{"formula": "FeB", "sg": "Cmcm", "case": "Mo substituting for Fe, 1 in 12", "xc": "r2SCAN", "remark": "doubtful: two programs disagree under PBEsol", "substitutional energy [eV]": 0.1}
{"formula": "rhombohedral Br1 Cl1 O6 Tl2", "sg": "R3m, no. 160", "xc": "HSE12", "remark": "doubtful: it includes the strain energy of another functional's geometry", "mixing enthalpy with respect to R3m TlO3Cl and R3m TlO3Br [meV atom⁻¹]": 3.228}
{"formula": "MgCd3S2Se2", "sg": "R3m", "case": "Ag substituting for Mg, 1 in 4", "xc": "r2SCAN+D4", "remark": "doubtful: the moment doesn't fit the electron count, so bands are partly filled on this k-mesh", "total spin magnetic moment of the cell [Bohr magnetons]": 0.556, "maximum site-projected spin moment [Bohr magnetons]": 0.142}
{"formula": "Al12 Cr1", "case": "slab cut parallel to the (001) plane, thickness ≈ 8 Å, Zn substituted for the outermost Al", "xc": "HSEsol", "net magnetic moment μ [μB/atom]": 0.2}
{"formula": "tetragonal In2 Pd1", "sg": "I4/mcm, no. 140", "case": "neutral point defect N_i, 24 atoms/cell", "xc": "MS1", "mean density of states in a window of roughly ±0.4 eV centred on EF [states/eV per atom]": 0.387}
{"formula": "hexagonal Co3 Ge1 Ti2(10-10) surface", "sg": "P63/mmc, no. 194", "case": "d_slab = 8.3 Å", "xc": "HSE06", "remark": "doubtful: it includes the strain energy of another functional's geometry", "specific surface energy [J/m^2]": 2.7}
{"formula": "monoclinic Cu2 Hg1 Se3 Sn1 Te1", "sg": "Cm, no. 8", "case": "neutral point defect Sn_Hg, 32 atoms/cell", "xc": "r2SCAN", "mean radial shift ⟨Δr⟩ of the defect's first neighbours (negative if inward) [Å]": 0.124, "largest displacement of a host atom [Å]": 0.342}
{"formula": "BaZn2InSn", "case": "(100) film, about 9 Å thick (on the ordered crystal's own axes), with Tl for the outermost In", "xc": "vdW-DF-C09", "work function [eV]": 3.3}